Computed values

trigonal Fe-Co-Ni compound FeCoNi2 (P-3m1); r2SCAN meta-GGA; formation energy: 0.00 eV/atom
orthorhombic Pd2CoFeAsP (I212121); r2SCAN meta-GGA; formation energy: -0.32 eV/atom
tetragonal Ba-Sr-Zn compound BaSr4Zn (P4/mmm); HSE06 hybrid DFT (remark: doubtful: it includes the strain energy of another functional's geometry); formation energy: -0.02 eV/atom
trigonal magnesium cadmium zinc selenide Mg2CdZnSe4 (P3m1); PET-OMAD-S (machine-learned potential); formation energy: -0.90 eV/atom
monoclinic RhSbSe4 (C2/m); rVV10; formation energy: -0.28 eV/atom
tetragonal Y-Cu-Zn-Ag compound Y3CuZnAg (I4/mmm); AM05 (remark: doubtful: it includes the strain energy of another functional's geometry); formation energy: -0.27 eV/atom
triclinic Zn2Cu4Ge2S4Te3Se (P1); PET-OMAD-S (machine-learned potential); formation energy: -0.31 eV/atom
rhombohedral TlLuPo2 (R-3m); WC (remark: doubtful: it includes the strain energy of another functional's geometry); formation energy: -0.71 eV/atom
tetragonal Mg-Mo-Ir compound MgMo4Ir5 (P4/mmm); r2SCAN meta-GGA; formation energy: -0.33 eV/atom
hexagonal Ba-Cu-Bi compound BaCuBi (P-6m2); DFT (PBEsol); formation energy: -0.54 eV/atom
monoclinic SnCu4SiS6 (Cm); PET-OMat-S (machine-learned potential); formation energy: -0.39 eV/atom
orthorhombic Al2CdZnCu4Te8 (Amm2); r2SCAN-L (remark: doubtful: it includes the strain energy of another functional's geometry); formation energy: -0.34 eV/atom
orthorhombic Ti5Si2N3 (Immm); PET-MAD-S 1.6 (machine-learned potential); formation energy: -1.28 eV/atom
monoclinic iron palladium antimonide Fe2Pd8Sb (C2/m); r2SCAN meta-GGA; formation energy: -0.24 eV/atom
tetragonal Sc-Ni-Cu compound Sc4NiCu3 (P4/mmm); DFT (PBEsol); formation energy: -0.33 eV/atom
monoclinic Ta-W-Cu-Al compound Ta3WCu4Al4 (Cm); DFT (PBEsol); formation energy: -0.23 eV/atom